First-principles data

Hf8Co3Pd (space group C222) by r²SCAN -> minimum Hf–Co interatomic distance 2.64 Å, minimum Hf–Pd interatomic distance 2.73 Å
Tm2YbS4 (space group Pnma) by r²SCAN -> minimum Tm–S interatomic distance 2.67 Å, minimum Yb–S interatomic distance 2.82 Å
C28H20N2O4 (space group P-1) by r2SCAN+rVV10 -> minimum C–H interatomic distance 1.08 Å, minimum C–O interatomic distance 1.21 Å, minimum C–N interatomic distance 1.29 Å, C–C nearest-neighbor distance 1.38 Å
NiGa (space group C2/m) by r²SCAN -> minimum Ni–Ga interatomic distance 2.37 Å
Y4AsS2 (space group C2/m) by r²SCAN -> minimum Y–S interatomic distance 2.73 Å, minimum Y–As interatomic distance 2.79 Å
PbMn2Br6 (space group C2/m) by r2SCAN+U+rVV10 -> minimum Mn–Br interatomic distance 2.69 Å, minimum Pb–Br interatomic distance 3.00 Å
CrPd5Te (space group P4/mmm) by r²SCAN -> minimum Pd–Te interatomic distance 2.68 Å, minimum Cr–Pd interatomic distance 2.77 Å, Pd–Pd nearest-neighbor distance 2.77 Å
Rb2NdBiS4 (space group P2/m) by r2SCAN+rVV10 -> minimum Bi–S interatomic distance 2.85 Å, minimum Nd–S interatomic distance 2.86 Å, minimum Rb–S interatomic distance 3.31 Å
PtAl3 (space group Cmcm) by r²SCAN -> minimum Pt–Al interatomic distance 2.53 Å
VRu2Be (space group P4/mmm) by r²SCAN -> minimum Ru–Be interatomic distance 2.46 Å, minimum V–Ru interatomic distance 2.54 Å
YTi2Ir2 (space group I4/mmm) by r²SCAN -> minimum Ti–Ir interatomic distance 2.54 Å, minimum Y–Ir interatomic distance 3.26 Å
Ti6Sn2C (space group P-3m1) by r²SCAN -> minimum Ti–C interatomic distance 2.10 Å, minimum Ti–Sn interatomic distance 2.96 Å
ZrPdCuGa (space group F-43m) by r²SCAN -> minimum Pd–Ga interatomic distance 2.73 Å, minimum Zr–Cu interatomic distance 2.73 Å, minimum Zr–Pd interatomic distance 2.73 Å
Mg6Rh2Cu (space group P4_2/mnm) by r²SCAN -> minimum Mg–Cu interatomic distance 2.62 Å, minimum Mg–Rh interatomic distance 2.75 Å
Au8Ga2Sn (space group C2/m) by r²SCAN -> minimum Au–Ga interatomic distance 2.57 Å, Au–Au nearest-neighbor distance 2.74 Å, minimum Au–Sn interatomic distance 2.84 Å
Tl2ScF5 (space group C2/c) by r²SCAN -> minimum Sc–F interatomic distance 2.00 Å, minimum Tl–F interatomic distance 2.66 Å
Hf5ZrAl3 (space group P63/mcm) by r²SCAN -> minimum Hf–Al interatomic distance 2.78 Å, Hf–Hf nearest-neighbor distance 2.95 Å, Zr–Zr nearest-neighbor distance 2.95 Å
Na2WMoO6 (space group P2_1/c) by r2SCAN+U -> minimum W–O interatomic distance 1.89 Å, minimum Mo–O interatomic distance 1.98 Å, minimum Na–O interatomic distance 2.39 Å
Pt3GaB (space group R32) by r²SCAN -> minimum Pt–B interatomic distance 2.16 Å, minimum Pt–Ga interatomic distance 2.49 Å
WNi6Rh (space group I4/mmm) by r²SCAN -> Ni–Ni nearest-neighbor distance 2.45 Å, minimum Ni–Rh interatomic distance 2.57 Å, minimum W–Ni interatomic distance 2.57 Å
Ca3Ag3Au2 (space group P-62m) by r²SCAN -> minimum Ag–Au interatomic distance 2.90 Å, minimum Ca–Au interatomic distance 3.03 Å
Cr2Ni6Pt (space group C2/m) by r²SCAN -> Ni–Ni nearest-neighbor distance 2.43 Å, minimum Cr–Ni interatomic distance 2.44 Å, minimum Ni–Pt interatomic distance 2.55 Å
Ca3Ga2Ge3 (space group Cmcm) by r²SCAN -> Ge–Ge nearest-neighbor distance 2.47 Å, minimum Ga–Ge interatomic distance 2.54 Å, minimum Ca–Ga interatomic distance 2.96 Å, minimum Ca–Ge interatomic distance 3.03 Å
Li2MnSbSe4 (space group P2/m) by r²SCAN -> minimum Mn–Se interatomic distance 2.65 Å, minimum Li–Se interatomic distance 2.70 Å, minimum Sb–Se interatomic distance 2.79 Å